DFT results

crystal  symmetry  case  experiment  functional  remark  result
CaSi contact to Si(111)  -  -  -  r²SCAN  -  γ_int 0.70 J/m2
Y contact to Si(110)  -  -  -  r²SCAN  -  γ_int -2.94 J/m2
2D heterostructure SnS₂/GeI₂  -  -  -  r2SCAN+rVV10 with HSE06 band edges  this method failed a lab check: barrier for holes  valence band discontinuity ΔEv (positive if higher in GeI₂) 1.094 eV
P6₃/mmc Zr₃Al₃C₅(0001)/Pnma SnS(100) stack  -  -  -  r2SCAN+rVV10  -  shortest distance across the interface 2.34 Å; interface dipole -1.08 eV
Fm-3m Ag(100) on Pn-3m SiC2N4(100)  -  -  -  r2SCAN+rVV10  this method failed a lab check: work of separation  work of separation (WoS) 1.01 J/m2
CoSi₂ contact to Si(111), with segregated Hf  -  -  -  r2SCAN with HSE06 band edges  this method failed its lab check  electron Schottky barrier 0.21 eV; hole Schottky barrier 0.91 eV
largely disordered Ni₃Hf/amorphous ZrO₂ interface, with 4.5 O/nm² at the interface  -  -  -  r²SCAN  a learned potential made the glass  vacuum work function of the separated metal slab 4.408 eV
RuAl on Cd2SeTe(110)  -  -  -  r²SCAN  -  γ_int 1.06 J/m2
Co2Si on GaN(000-1)  -  -  -  r²SCAN  -  γ_int 2.07 J/m2
InAs/GaSb(001) heterostructure with an interfacial Sb atom replaced by C  -  1.33×10¹⁴ atoms/cm²  -  r²SCAN  -  relative energy (Sb site in bulk-like GaSb vs. main interface site) 0.12 eV; E(Sb site, 7th GaSb atomic layer) − E(main interface site) 0.12 eV; energy relative to the main interface site (Sb site, third atomic layer of GaSb) 0.11 eV; energy with respect to the main interfacial site when replacing antimony in the first atomic layer of GaSb 0.00 eV
Pb(111) deposited on MnP-type PtSi(111)  -  -  -  r2SCAN+rVV10  -  interfacial cleavage energy 1.48 J/m2; effective work of adhesion min(W_sep, 2γ_metal) 0.93 J/m2; θc 0 deg; interface distance d_int 1.94 Å
Fd-3m PrMg₂(111)/I4/m CsAgO(100) stack  -  -  -  r2SCAN+rVV10  this method failed a lab check: work of separation  work of separation (WoS) 1.83 J/m2
4H-SiC covered by amorphous Er₀.₆Al₀.₄O₁.₅  -  -  -  dielectric-dependent PBE0  a learned potential made the glass; 4f levels left out  theoretical band-gap energy of the gate insulator 6.342 eV
lanthanum gallium oxide  Pnma  -  band gap = 4.4 eV (orthorhombic perovskite)  r2SCAN+rVV10  -  theoretical band gap Eg with spin–orbit coupling (SOC) 4.44 eV
1L-PdS₂ supported on Au(100)  -  -  -  r2SCAN+rVV10 with HSE06 band edges  this method failed a lab check: a barrier's change between two contacts, against spectra  electron Schottky barrier 0.585 eV; hole Schottky barrier 1.652 eV
Pnma BaCeO₃(010)/Fm-3m PbSe(100) stack  -  -  -  r2SCAN+rVV10  -  work of separation (WoS) 0.86 J/m2; shortest distance across the interface 2.43 Å; interface dipole -1.99 eV
Fm-3m Th(111)/P2₁/m MoTe₂(001) stack  -  -  -  r2SCAN+rVV10  -  work of separation (WoS) 1.76 J/m2; shortest distance across the interface 3.15 Å; contact potential -1.17 eV
Pb(001) on C-ended W2C(110) (ζ-Fe2N structure)  -  -  -  r2SCAN+rVV10  -  interfacial cleavage energy 1.38 J/m2; θc 0 deg; interface distance d_int 2.23 Å
Fm-3m ZrO2(110) on Im-3m Mo(110)  -  -  -  r2SCAN+rVV10  this method missed its lab check  out-of-plane high-frequency dielectric constant of the film 5.33
R-3 CaPdF₆(01-12)/I-42d CuBSe₂(101) stack  -  -  -  r2SCAN+rVV10  -  work of separation (WoS) 0.89 J/m2; shortest distance across the interface 1.96 Å; interface dipole 1.93 eV
largely disordered NiY/amorphous ZrO₂ interface, with 7 O/nm² at the interface  -  -  -  r2SCAN with HSE06 band edges  a learned potential made the glass; doubtful  hole Schottky barrier 4.326 eV
I-42d CuAlTe₂(110) contacted by Pm-3m Ni₃Si(110)  -  -  -  r2SCAN+rVV10 with HSE06 band edges  this method failed a lab check: a barrier's change between two metals on one substrate  electron Schottky barrier 1.29 eV; hole Schottky barrier 0.82 eV
I-42d CuInSe2(110) on F-43m AlAs(110)  -  -  -  r2SCAN+rVV10  this method missed its lab check  conduction band discontinuity ΔEc (positive if higher in CuInSe₂) -1.15 eV
film of I4₁/a CaZnF₄(001) on P-4m2 Si₃Ge(110) [diamond structure (100)]  -  -  -  r2SCAN+rVV10 with HSE06 band edges  -  valence band discontinuity ΔEv (positive if higher in CaZnF₄) -6.31 eV; conduction band discontinuity ΔEc (positive if higher in CaZnF₄) 0.69 eV
P-31m Li2ZrF6(10-10) on I4/mmm Ca4As2O(103)  -  -  -  r2SCAN+rVV10  -  work of separation (WoS) 1.02 J/m2; shortest distance across the interface 2.24 Å; interface dipole -1.39 eV
Au(111) deposited on bismite-type Bi₂O₃(−101)  -  -  -  r2SCAN+rVV10  this method failed a lab check: a work of adhesion's change between two substrates  interfacial cleavage energy 0.69 J/m2; effective work of adhesion min(W_sep, 2γ_metal) 0.69 J/m2; θc 116 deg
VGe₂ contact to InGaP₂(110)  -  -  -  r2SCAN with HSE06 band edges  this method failed its lab check  electron Schottky barrier 0.82 eV; hole Schottky barrier 0.92 eV
P-4m2 InGaP2(100) [zincblende (110)] on P-4m2 AlInAs2(112) [zincblende (110)], fit 3  -  -  -  r2SCAN+rVV10  -  interfacial separation energy per unit area 1.76 J/m2; minimum film–substrate interatomic distance 2.38 Å; interface dipole 0.25 eV
P63mc MoN(10-10) on I4/mmm Ba2ZrO4(001)  -  -  -  r2SCAN+rVV10  this method failed a lab check: work of separation  work of separation (WoS) 1.05 J/m2
1L-MoTe₂ supported on Mo(110)  -  -  -  r2SCAN+rVV10  -  unrelaxed work of adhesion 1.590 J/m2; vertical distance between the monolayer and the surface 2.616 Å; work function Φ of the contact 4.770 eV; VL shift on addition of the two-dimensional layer -0.525 eV
Fd-3m CoAl₂O₄(100)/Pm-3m SrTiO₃(100) stack  -  -  -  r2SCAN+rVV10  -  work of separation (WoS) 2.31 J/m2; shortest distance across the interface 1.87 Å; interface dipole 1.37 eV
film of P6₃/mmc LaSeF(0001) on I4/mmm Sr₄P₂O(101)  -  -  -  r2SCAN+rVV10 with HSE06 band edges  -  valence band discontinuity ΔEv (positive if higher in LaSeF) -1.57 eV; conduction band discontinuity ΔEc (positive if higher in LaSeF) -1.02 eV